Computed values

At the HSE06 level, Ba2Fe3HP6O22 in P-1 shows a calculated VBM–CBM gap of 4.01 eV.
According to r²SCAN+rVV10, Cs2PbBr3Cl in Immm has a calculated VBM–CBM gap of 2.56 eV.